Calculated properties

## Cl6 Cs2 Cu1 Pd1 (I4/mmm)
r2SCAN+rVV10 results
volume magnetization μ0M: 0.028 T
spin polarization P at the Fermi energy: -31 %

## Eu1 Nb1 O6 Sr2 (P2_1/c)
r²SCAN results
volume magnetization μ0M: 0.48 T

## Ge1 Ti1 Y1 (P4/nmm)
r²SCAN results
volume magnetization μ0M: 0.087 T
spin polarization P at the Fermi energy: -35 %

## ZrVAl (Imma)
r²SCAN results
volume magnetization μ0M: 0.075 T
spin polarization P at the Fermi energy: 22 %

## As1 Pd1 Zr1 (P-62m)
r²SCAN results
volume magnetization μ0M: 0.062 T
spin polarization P at the Fermi energy: -1 %

## Ga1 Mn3 V2 (Cmmm)
r²SCAN results
volume magnetization μ0M: 0.59 T
spin polarization P at the Fermi energy: 39 %

## silicon hexaboride (SiB6) (R-3m)
r²SCAN results
volume magnetization μ0M: 0.099 T
spin polarization P at the Fermi energy: 18 %

## Fe2Co (P4/mmm)
r²SCAN results
volume magnetization μ0M: 2.49 T
spin polarization P at the Fermi energy: -29 %
experimental value: Fe2Co (phase not stated): saturation magnetisation 2.43 T (298 K, saturation induction, approximate composition)

## Co1 Sr1 Zn1 (Imma)
r²SCAN results
volume magnetization μ0M: 0.23 T
spin polarization P at the Fermi energy: 12 %

## Ag3 Fe1 Pd12 (P4/mmm)
r²SCAN results
volume magnetization μ0M: 0.30 T
spin polarization P at the Fermi energy: -41 %

## Ga1 Mn1 Zn2 (P4/mmm)
r²SCAN results
volume magnetization μ0M: 0.65 T
spin polarization P at the Fermi energy: -14 %

## Pu2 Rb3 S6 U1 (C2/m)
r2SCAN+rVV10 results
volume magnetization μ0M: 0.44 T

## C16H40CuN14 (I4/m)
r2SCAN+rVV10 results
volume magnetization μ0M: 0.019 T

## Ga1 O8 Pt3 (R-3m)
r2SCAN+rVV10 results
volume magnetization μ0M: 0.084 T
spin polarization P at the Fermi energy: -99 %

## Ca1 Y1 (P4/nmm)
r²SCAN results
volume magnetization μ0M: 0.068 T
spin polarization P at the Fermi energy: -40 %

## As3 Ga3 Sc10 (P-62m)
r²SCAN results
volume magnetization μ0M: 0.039 T
spin polarization P at the Fermi energy: -8 %